Simulation summary

Within r2SCAN+rVV10, Ni3P (100) (I-4) deposited on CsH (100) (Fm-3m), coincidence cell 2 (remark: this method failed a lab check: work of separation) is found to have a separation work of 1.35 J/m^2.
Within r2SCAN+rVV10, Pm-3m MgPd(100) on Im-3m W(100), fit 4 is found to have a separation work of 5.00 J/m^2, a minimum interfacial distance of 2.78 Å and a ΔΦ (MgPd relative to W) of 0.344 eV.
BaMg2Bi2 (0001) (P-3m1) deposited on Ge2As2Te5 (0001) (P-3m1) was studied in r2SCAN+rVV10, where its separation work equals 0.516 J/m^2, its minimum interfacial distance equals 2.94 Å and its interfacial dipole energy equals -0.481 eV.
Within r2SCAN+rVV10, Fd-3m LuIr2(110) on Fd-3m La2Zr2O7(110) (remark: this method failed a lab check: work of separation) is found to have a separation work of 1.42 J/m^2.
NbTe4 (110) (P4/mcc) deposited on YOF (0001) (R-3m) was studied in r2SCAN+rVV10 (remark: this method failed a lab check: work of separation), where its separation work equals 0.202 J/m^2.
Within r2SCAN+rVV10, BaZrO3 (110) (Pm-3m) deposited on GaAs (110) (F-43m) is found to have a separation work of 1.23 J/m^2, a minimum interfacial distance of 1.91 Å and an interfacial dipole energy of -0.966 eV.
Within r2SCAN+rVV10, AgInTe2 (001) (I-42d) deposited on ZrO2 (11-1) (P2_1/c) is found to have a separation work of 0.479 J/m^2, a minimum interfacial distance of 2.07 Å and an interfacial dipole energy of 0.678 eV.
CuAlO2 (01-12) (R-3m) deposited on BAs (110) (F-43m) was studied in r2SCAN+rVV10, where its separation work equals 0.464 J/m^2, its minimum interfacial distance equals 1.48 Å and its interfacial dipole energy equals -0.690 eV.
P63/mmc Zn(0001) on Fm-3m Na2Se(111), fit 2 was studied in r2SCAN+rVV10 (remark: this method failed a lab check: work of separation), where its separation work equals 0.414 J/m^2.
Within r2SCAN+rVV10, P-6m2 GaSe(0001) on P4/nmm BiOF(001) is found to have a separation work of 0.291 J/m^2, a minimum interfacial distance of 3.00 Å and an interfacial dipole energy of -0.0993 eV.
BeO (11-20) (P6_3mc) deposited on GeO2 (100) (P4_2/mnm), coincidence cell 2 was studied in r2SCAN+rVV10, where its separation work equals 0.245 J/m^2, its minimum interfacial distance equals 2.71 Å and its interfacial dipole energy equals 0.0628 eV.
Within r2SCAN+rVV10, Na (100) (Im-3m) deposited on KNdTe2 (10-14) (R-3m) (remark: this method failed a lab check: work of separation) is found to have a separation work of 0.340 J/m^2.
β-YF3-type YF3 (010) with a V (110) overlayer was studied in r2SCAN+rVV10 (remark: this method failed a lab check: a work of adhesion's change between two substrates), where its ideal work of separation (W_sep) equals 0.700 J/m^2, its interfacial work of adhesion (bounded above by 2γ of the metal) equals 0.698 J/m^2 and its contact angle equals 140 degrees.
Within r2SCAN+rVV10, LiZnN (110) (F-43m) deposited on ZrO2 (110) (Fm-3m) is found to have a separation work of 2.93 J/m^2, a minimum interfacial distance of 1.84 Å and an interfacial dipole energy of 0.0967 eV.
HfRu (110) (Pm-3m) deposited on ZrRu (110) (Pm-3m) was studied in r2SCAN+rVV10, where its separation work equals 5.46 J/m^2, its minimum interfacial distance equals 2.78 Å and its ΔΦ (HfRu relative to ZrRu) equals 0.145 eV.
Within r2SCAN+rVV10, Au (111) (Fm-3m) deposited on Ca4Bi2O (001) (I4/mmm), coincidence cell 2 (remark: this method failed a lab check: work of separation) is found to have a separation work of 1.32 J/m^2.
TiN (100) (Fm-3m) deposited on BaTe3 (001) (P-42_1m), coincidence cell 2 was studied in r2SCAN+rVV10 (remark: this method failed a lab check: work of separation), where its separation work equals 0.739 J/m^2.
rhombohedral perovskite-type LaAlO3 (10−14) with an Ag (111) overlayer was studied in r2SCAN+rVV10 (remark: this method failed a lab check: a work of adhesion's change between two substrates), where its ideal work of separation (W_sep) equals 0.770 J/m^2, its interfacial work of adhesion (bounded above by 2γ of the metal) equals 0.768 J/m^2 and its contact angle equals 112 degrees.
F-43m AlAs(110) on P63/mmc K3Bi(10-10) was studied in r2SCAN+rVV10, where its separation work equals 0.624 J/m^2, its minimum interfacial distance equals 2.81 Å and its interfacial dipole energy equals 1.98 eV.
R-3 ZnGeO3(0001) on Pnma TlAgTe(001) was studied in r2SCAN+rVV10, where its separation work equals 0.751 J/m^2, its minimum interfacial distance equals 2.58 Å and its interfacial dipole energy equals 0.469 eV.
I4/mmm Ca4P2O(001) on C2/c GdNbO4(110) was studied in r2SCAN+rVV10, where its separation work equals 1.27 J/m^2, its minimum interfacial distance equals 2.25 Å and its interfacial dipole energy equals 2.21 eV.
Si3Ge (112) (P-4m2) [diamond structure (110)] deposited on LaRhO3 (100) (Pnma) was studied in r2SCAN+rVV10, where its separation work equals 3.11 J/m^2, its minimum interfacial distance equals 1.68 Å and its interfacial dipole energy equals 0.922 eV.
Zn2PN3 (100) (Cmc2_1) deposited on Mg2PN3 (100) (Cmc2_1) was studied in r2SCAN+rVV10, where its separation work equals 3.29 J/m^2, its minimum interfacial distance equals 2.02 Å and its interfacial dipole energy equals 1.91 eV.
Pm-3m ScPd3(111) on P-3m1 SrMg2As2(0001), fit 2 was studied in r2SCAN+rVV10 (remark: this method failed a lab check: work of separation), where its separation work equals 1.70 J/m^2.
Li (100) (Im-3m) deposited on ZrTe2 (0001) (P-3m1) was studied in r2SCAN+rVV10, where its separation work equals 1.28 J/m^2, its minimum interfacial distance equals 2.57 Å and its ΔΦ (Li relative to ZrTe2) equals -1.96 eV.
NaF (100) (Fm-3m) deposited on CdSe (11-20) (P6_3mc) was studied in r2SCAN+rVV10, where its separation work equals 0.231 J/m^2, its minimum interfacial distance equals 2.38 Å and its interfacial dipole energy equals -1.06 eV.
Within r2SCAN+rVV10, Cmcm SnSe(010) on Fm-3m Na2Te(110), fit 3 is found to have a separation work of 0.353 J/m^2, a minimum interfacial distance of 3.16 Å and an interfacial dipole energy of 0.413 eV.
R-3m SrSn2As2(0001) on R-3m PtCoO2(0001) was studied in r2SCAN+rVV10, where its separation work equals 3.09 J/m^2, its minimum interfacial distance equals 2.51 Å and its ΔΦ (SrSn2As2 relative to PtCoO2) equals -1.56 eV.
CdS (10-10) (P6_3mc) deposited on KN3 (100) (I4/mcm) was studied in r2SCAN+rVV10, where its separation work equals 0.337 J/m^2, its minimum interfacial distance equals 2.40 Å and its interfacial dipole energy equals 1.21 eV.
Ni2Si (001) (Pnma) deposited on K2S3 (010) (Cmc2_1), coincidence cell 3 was studied in r2SCAN+rVV10 (remark: this method failed a lab check: work of separation), where its separation work equals 1.73 J/m^2.
Within r2SCAN+rVV10, Au (100) (Fm-3m) deposited on SiSe2 (110) (Ibam) (remark: this method failed a lab check: work of separation) is found to have a separation work of 0.414 J/m^2.
Pt2Te3 (0001) (R-3m) deposited on CuAu3 (100) (Pm-3m) was studied in r2SCAN+rVV10, where its separation work equals 1.23 J/m^2, its minimum interfacial distance equals 2.58 Å and its ΔΦ (Pt2Te3 relative to CuAu3) equals -0.355 eV.